r2SCAN meta-GGA gives the Pt-Cu-Al compound Pt4CuAl7 (space group P-43m, No. 215) a width of the hyperbolic range of photon energy of 0.00 eV, a chroma C* of 12, a lightness L* of 90, a redness a* of -2, a yellowness b* of 12 and a least plasma energy over polarisations of 6.13 eV.